An In atom (bonded to 6 O at 2.05 to 2.31 Å) in non-crystalline In–Ga–Zn oxide with [In]:[Ga]:[Zn] = 2:1:2 (quenched sample no. 1, free of defects) was studied in r²SCAN with semicore states (remark: such values missed their lab check, which had only other elements; a learned potential made the glass), where its ¹¹⁵In NQCC (C_Q) equals 182 MHz.
The reaction Hf(NMe2)4 → Hf(NMe2)3* + NMe2* (Hf(NMe2)4 = tetrakis(dimethylamido)hafnium) at a full inhibitor layer of methoxytrimethylsilane (bound by SiMe3(OMe) → SiC4H11O* + ½ H2; 2.5 per nm²), less one molecule per cell, on bare ruthenium(0001) (lateral cell area: 1.57 nm²) was studied in optB88-vdW//r²SCAN+rVV10 (remark: not checked against measurements; from a constrained structure, not a true saddle), where its ΔE_TS (vs. separated reactants) equals -0.76 eV, its activation energy E_a referenced to the adsorbed state equals 0.37 eV and its TS energy on the inhibited surface relative to that on the uninhibited surface, each at its best site equals 1.80 eV.
the gas-phase ion-pair formation e⁻ + ZnCl2(OH2) → ZnCl2⁻ + H2O⁺ + e⁻ was studied in PBE0-D3(BJ)//ωB97X-D3(BJ) (remark: not checked against measurements), where its minimum energy thermochemically required for the reaction at 0 K equals 11.79 eV.
Within LAK ΔSCF on r²SCAN geometries, an O atom (neighbours Ga at 1.86 Å (which has 4 O), Ga at 1.92 Å (4 O), In at 2.12 Å (6 O), In at 2.62 Å (6 O); 2.42 Å from the defect) at interstitial H (charge -1; as H on metal; nearest metals Ga at 1.9 Å, In at 2.0 Å, Zn at 2.5 Å, In at 3.0 Å and In at 3.1 Å) in non-crystalline In–Ga–Zn oxide with [In]:[Ga]:[Zn] = 2:1:1 (remark: not checked against measurements; a learned potential made the glass; usually not the lowest form at this charge; without the cell's charged background, about 0.2 eV higher per unit of positive charge) is found to have a core-electron binding energy shift ΔCEBE of O 1s from the O mean in the defect-free film of 0.39 eV.
Vacancy-assisted Cu migration in AlTiN₂ (space group I4₁/amd) (ordered-alloy cell, substitutional defect at N as a complex with a N monovacancy) was studied in optB86b-vdW on r²SCAN geometries (remark: the same calculation in r2SCAN missed its lab check; diffusion in real samples may be far faster), where its diffusion activation energy at the equilibrium vacancy concentration, N₂ reference equals 6.61 eV.
[Cu(H₂O)₄]⁺(aq) + C₇H₅O₂⁻(aq) ⇌ [Cu(C₇H₅O₂)(H₂O)](aq) + 3 H₂O (ligand, in any protonation state: benzoate) was studied in PBE0-D3(BJ)/SMD//B3LYP-D4 with 12 explicit outer waters (remark: the same calculation in ωB97M-V/SMD missed its lab check; the method's mean absolute error on like measurements is 2.2 log units), where its lg K for complex formation at 25 °C equals 2.5.
Within LAK on r²SCAN geometries, Ge:In (Fd-3m, [In] = 8.1×10²⁰ cm⁻³, 1.85% of Ge sites) (periodically repeated neutral dopants, lattice constants fixed at the undoped r2SCAN values, no SOC, L-point conduction band edge) (remark: not checked against measurements) is found to have a shift caused by doping in the lowest of the levels split from the top of the valence band of -0.680 eV, a spectral weight w of the lowest-lying state split from the VB edge of 10 %, a dopant-induced energy shift of the second-lowest-lying state split from the valence-band edge of 0.190 eV and a second-lowest-sublevel spectral weight of the split valence band edge E_v of 88 %.
Within r²SCAN-D4//ωB97X-D3(BJ), O⁻ formation from gas-phase YO by electron attachment with loss of atomic Y (remark: not checked against measurements; an atom's spin-orbit lowering may be too small) is found to have a minimum energy thermochemically required for the reaction at 0 K of 5.88 eV.
the aqueous conversion of [InF2(H2O)4]⁺ (octahedral, singlet) to [InF2(H2O)5]⁺ (pentagonal bipyramidal, singlet) (H₂O(l) used to balance the equation) was studied in LC-ωPBE-D3(BJ)/SMD//B3LYP-D4 with no outer waters (remark: not checked against measurements; a structure keeps a stray imaginary mode), where its standard-state Gibbs free energy change (25 °C) equals 24.4 kJ mol⁻¹.
an extra Na atom in ordinary-density amorphous SiO₂ built by bond switching (averaged over cells with only the lowest-energy site of each counted) was studied in DD-PBE0 on r²SCAN geometries (remark: not checked against measurements; the glass is a bond-switching model; charge or spin leaves the guest in some cells), where its transition level ε(+1/0) measured from the VBM equals 9.08 eV.
the reactant complex of the gas-phase reaction WCl5 + SiH(OSiH3)3 → W(Si(OSiH3)3)Cl4 + HCl (doublet; second reactant: a molecular model of a hydride; surface modeled: silica) was studied in ωB97X-D3(BJ), where its S − S(separated reactants) at 298 K and 1 bar equals -199.2 J/(mol K), its r_W–O (extra reactant–reactant bond) equals 2.22 angstrom, its Mayer bond order of the additional W–O bond between the two reactants equals 0.31, its Hirshfeld partial charge summed over the first reactant's atoms equals -0.04 e and its net spin population on the first reactant fragment equals 0.97.
Within ωB97M-V//ωB97X-D3(BJ), the gas-phase dissociation Ge(OEt)4⁻ → Ge(OEt)3 + OEt⁻ (remark: not checked against measurements; the ion is at best metastable) is found to have a fragmentation energy at 0 K of 2.30 eV.
Within r²SCAN+rVV10, a surface Zr atom (bonded to 6 O, and to S of the adsorbate; 1.2 Å below the adsorbate-free surface's top heavy atom) beside reacted MeSH (split into CH3S (on Zr) and H (on O)) on hydroxylated monoclinic ZrO₂ (-111) facet with 4.5 μ-OH groups per nm² (coverage 0.75 × 10¹⁴ cm⁻²) (remark: other products may be lower) is found to have a distance from Zr to its nearest bonded O neighbour of 2.10 angstrom, a length of the longest zirconium–oxygen bond of 2.27 angstrom and a Zr–S(ads) bond length of 2.63 angstrom.
Within r²SCAN ΔSCF on r²SCAN+rVV10 geometries, a C atom (bonded to H, 2 C and Ru; one of 5 alike) of intact adsorbed (2,4-dimethylpentadienyl)(ethylcyclopentadienyl)ruthenium on hydroxylated m-HfO₂(-111) slab with 2.3 singly coordinated and 2.3 bridge-bonded OH groups per nm² of surface (coverage 0.76 × 10¹⁴ cm⁻²) (remark: its lab check passed, but had no case like this) is found to have a C 1s BE (vs. E_vac of the adsorbate-free surface, one-point calibration to experiment) of 289.87 eV.
the reaction C2H2* → 2 CH* on Mo(321) was studied in rev-vdW-DF2, where its breaking C–C bond length in the transition state equals 2.02 angstrom, its transition-state imaginary-mode wavenumber with immobile slab atoms, sign dropped equals 408 1/cm, its transition-state net Bader charge of the adsorbate equals -1.56 e and its ZPE difference between transition state and initial state equals -0.10 eV.
Within r²SCAN-D4//PBE0-D3(BJ), the gas-phase reaction Ta(nPr)Cl4 → TaHCl4 + propene (remark: not checked against measurements; the saddle lies below the separated products) is found to have a ΔH‡_298K for a single step of 90.1 kJ mol⁻¹.
HCl adsorbed on the clean, buckled-dimer Si(100)-p(2×2) surface (coverage 0.85 per nm², reacted: split into Cl (on Si) and H (on Si), 1 Cl-H bond opened) was studied in HSE06-D3//r²SCAN+rVV10 (remark: the same calculation in r2SCAN+rVV10 missed its lab check; other products may be lower), where its reaction energy for chemisorption from the gas, with reaction at the surface (negative = exothermic) equals -2.85 eV.
An O interstitial neighboring a H interstitial defect in ordered Hf₀.₅Zr₀.₅O₂ (space group Pc) (polar orthorhombic phase, Hf and Zr in alternate (001) planes, charge 0, spin 1/2, about C1 symmetry, nucleus: O with 1 O at 2.05 Å, 2 Zr at 2.10 to 2.16 Å and 1 Hf at 2.20 Å, 2.05 Å from the atom with the most spin) was studied in HSE06 (remark: this charge is never the stable one), where its ¹⁷O A_iso equals -64.4 MHz, its electron–nuclear dipolar coupling constant T for ¹⁷O (A∥ = A_iso + 2T) equals -67.5 MHz, its ¹⁷O quadrupole coupling constant equals -5.45 MHz, its quadrupole asymmetry parameter equals 0.13, its N↑ − N↓ in the atom's Voronoi cell equals 0.409 electrons and its local s-channel spin population (PAW-sphere projection) equals 0.010 electrons.
a single Hf-for-Ni substitution 0.3 Å under the mixed Ni–Si termination of NiSi(111) (Hf relaxes to an off-site position, axes chosen so that b < a < c) was studied in RPBE on rescaled rev-vdW-DF2 geometries (remark: the same calculation in rev-vdW-DF2 missed its lab check on pure metals; reference state: metastable, as a structure with a displaced host atom lies lower), where its seg. energy (ref. like site at depth 4.0 Å, negative favors this site) equals -1.53 eV.
Within PBEsol on HSE06 geometries, a H interstitial defect in zinc blende Si₀.₅Ge₀.₅ (an ordered alloy, charge 0, spin 1/2, about C3v symmetry, nucleus: Si with 1 H at 1.58 Å and 4 Ge at 2.39 to 2.75 Å, 2.75 Å from the atom with the most spin) (remark: this charge is never the stable one; probably depends on the cell's size; sensitive to the k-mesh) is found to have a N↑ − N↓ in the atom's Voronoi cell of 0.021 electrons.
thermal AB-cycle ALD of Mo₃Si (A = MoF₅, B = SiH₃Cl) on Si-terminated Mo₃Si(110) (doses: 10 Pa for 2 s then 100 Pa for 10 s, with 5 s purges) was studied in a mean-field microkinetic model on r²SCAN+rVV10//rev-vdW-DF2 (worse than guessing on published processes) (remark: this model missed its lab check; growth from the precursor alone may be false; some by-products' volatility is assumed; saturation is unsure, as dense layers rebuild the surface; self-limited growth, off the film's composition; the amount may depend on the film's assumed reach; the outcome rests on a by-product's vapour pressure, which is very unsure), where its net areal density of Mo atoms added per cycle at 200 °C equals 17 atoms/nm² and its net areal density of Si atoms added per cycle at 200 °C equals 34 atoms/nm².
Within r²SCAN, an O atom (bonded to 2 In, 1 Ga and 1 Zn; 3.29 Å from the defect) at interstitial H (charge -1; as a hydroxyl; nearest metals Zn at 2.5 Å, In at 2.7 Å, Ga at 2.9 Å, In at 3.0 Å and In at 3.0 Å) in amorphous InGaZnO₄ generated with a cooling rate of 270 K/ps (remark: not checked against measurements; a learned potential made the glass; it may ionize in a larger cell; metals trap two of the electrons, and in HSE06 such forms are almost never as stable as charge +1; without the cell's charged background, about 0.2 eV higher per unit of positive charge; with the core hole its sign may differ) is found to have a ΔE_B(O 1s, initial state) with respect to the pristine-film O average of 0.76 eV and an initial-state chemical shift of the O 1s XPS binding energy from the same atom's defect-free value of -0.01 eV.
MoCl5 adsorbed on a full inhibitor layer of bis(dimethylamino)dimethylsilane (bound by SiMe2(NMe2)2 + H* → SiC4H12N* + C2H7N; 1.8 per nm²) on OH-terminated amorphous Al₂O₃ (7.2 OH nm⁻²) (lateral cell area: 1.11 nm²) was studied in transition-state theory on rev-vdW-DF2//r²SCAN+rVV10 (remark: not checked against measurements; it binds more strongly between the inhibitors; one patch of a glass that a learned potential made; the slab has a lower form; with estimated vibrations), where its Arrhenius E_des for intact molecular desorption at 400 °C equals 0.47 eV, its base-10 logarithm of the rate constant for desorption of the intact molecule in s⁻¹ at 250 °C equals 12.0 and its base-10 logarithm of the rate constant for desorption of the intact molecule in s⁻¹ at 400 °C equals 13.0.
Within HSE06, a vacancy on the O sublattice neighboring Li at the Zn position in ZnO (zinc oxide) (lowest-energy configuration for each charge state) (remark: not checked against measurements) is found to have a relaxation volume in charge state -1 with the Fermi level at the valence band maximum of -9.4 Å³, a relaxation volume of the defect with charge -1, electron chemical potential at the CBM of -12.0 Å³, a strain derivative of the defect formation energy, dE_f/dε, for biaxial tension in the (001) plane, q = -1, E_F at the VBM of 86 meV/%, a rate of change of the formation energy with uniaxial-stress tensile strain along [100], q = -1, Fermi energy at the valence band edge, lowest value over orientations of 12 meV/% and a maximum strain derivative of the defect formation energy over orientations, uniaxial tension along [100], charge state -1, Fermi level at the VBM of 48 meV/%.